{"formula": "MgZn5Se6", "sg": "P3m1, no. 156", "case": "+0.8% biaxial strain in the (10-10) plane", "xc": "DFT (PBE)", "theoretical band gap E_g [eV]": 1.8}
{"formula": "cuprite-type disilver oxide", "case": "+1.5% uniaxial strain along [110], other dimensions held", "xc": "r2SCAN meta-GGA", "theoretical band gap E_g [eV]": 0.3, "lab value": "unstrained Ag2O (Pn-3m): band gap 1.46 eV"}
{"formula": "wurtzite lithium fluoride", "case": "+2% biaxial strain in the (0001) plane", "xc": "GW (G0W0 from PBE)", "theoretical band gap E_g [eV]": 11.8, "lab value": "unstrained LiF (NaCl structure, Fm-3m): band gap 13.6 eV"}
{"formula": "ZnB4Sn", "sg": "Pmmm, no. 47", "case": "at 16 GPa", "xc": "optB88-vdW", "theoretical band gap E_g [eV]": 0.0}
{"formula": "HfTi2VSe8", "sg": "Pmmm", "xc": "HSE06 hybrid DFT", "theoretical band gap E_g [eV]": 0.0}
{"formula": "SnSiO4", "sg": "Pmmm, no. 47", "xc": "PBE+D3(BJ)", "theoretical band gap E_g [eV]": 1.8}
{"formula": "NaIO2F2", "sg": "Cmcm, no. 63", "case": "+2.4% biaxial strain in the (010) plane", "xc": "HSE06@PBE", "theoretical band gap E_g [eV]": 5.9}
{"formula": "In2PAs", "sg": "P-4m2, no. 115", "xc": "DFT-LDA", "remark": "doubtful: so small a gap may close between the k-points", "theoretical band gap E_g [eV]": 0.1}